Within PBEsol+SOC, substitutional Mn on the Rh site (Mn_Rh) in CaAgRhH₆ (F4̄3m) (1 of 4 replaced) is found to have a net spin magnetization integrated over the cell of 2 Bohr magnetons, a maximum spin magnetic moment on a single atom of 1.994 Bohr magnetons and a largest magnitude of the atomic orbital moment μL of 0.085 Bohr magnetons.

a NiAu₂Zn(110) slab (P4mm) (8.1 Å thick) was studied in PBEsol, where its DOS within ~0.2 eV of EF equals 0.489 states/eV per atom.

Within PBEsol, a neutral Hf-site vacancy (V_Hf) in HfRh₂Ga (I4/mmm) (cell size N_atoms = 32) is found to have a DOS within ~0.4 eV of EF of 0.361 states/eV per atom.

Within PBEsol, substitutional Se on the P site (Se_P) in Cu₂PS₄ (I4̄2m) (1 of 8 replaced) is found to have a ΔE_sub of 2.34 eV.

DySBr (Pmmn) was studied in r2SCAN+D3(BJ), where its volume equals 29.1 Å³/atom.

a Zr₃IrGa₅(101̄0) slab (P6̄2m) (5.7 Å thick) was studied in BEEF-vdW, where its work function φ equals 3.87 eV.

Within OFR2, neutral antisite Bi on the Mg sublattice (Bi_Mg) in Mg₃Rh₃Bi (R3̄m) (28-atom host supercell, chemical potentials taken from the elemental phases) (remark: doubtful: it includes the strain energy of another functional's geometry) is found to have a formation energy of 1.52 eV.

Substitutional vanadium on the Zr site (site 2 of 3) in Hf₅Zr₃C₈ (P3m1) (1 of 9 replaced) was studied in r²SCAN, where its unit cell dimension a equals 3.320 Å, its lattice parameter c equals 20.93 Å, its avg. dopant–NN distance (6 neighbors) equals 2.200 Å and its change in average atomic volume equals -1.366 %.

Within r2SCAN+D3(BJ)-ATM, the neutral As self-interstitial (Asᵢ) in Sc₂AsTe (P6₃/mmc) (32-atom host supercell, chemical potentials taken from the elemental phases) is found to have a formation energy of 3.72 eV.

Within PET-OMAD-S (machine-learned potential), the (110) surface of GaO (Imm2) (8.6 Å film) is found to have a surface energy per unit area of 1.79 J/m².

RuCo₂Rh₃Al₆ (Pmm2) was studied in r²SCAN, where its volume equals 12.6 Å³/atom.

Neutral antisite Sc on the Ga sublattice (Sc_Ga) in Sc₃Rh₂PdGa₃ (P31m) (cell size N_atoms = 27) was studied in optB88-vdW, where its DOS within ~0.4 eV of EF equals 0.654 states/eV per atom.

InBi (P4/nmm) was studied in AM05, where its DOS within ~0.4 eV of EF equals 0.353 states/eV per atom.

CaY2Te3 (P-3m1) was studied in r²SCAN, where its DOS within ~0.2 eV of EF equals 0.359 states/eV per atom.

Within PBEsol+DMFT, a neutral Sr-site vacancy (V_Sr) (site 2 of 3) in Sr₃Mn₂FeO₉ (P3m1) (cell size N_atoms = 45) is found to have a maximum PM-phase persistent d-shell moment of 3.126 Bohr magnetons and a largest instantaneous d-shell moment m_inst of 3.352 Bohr magnetons.

Within PBEsol, Cs₂RuF₂I₂Br₂ (Fmmm) is found to have a maximum spin magnetic moment on a single atom of 1.516 Bohr magnetons.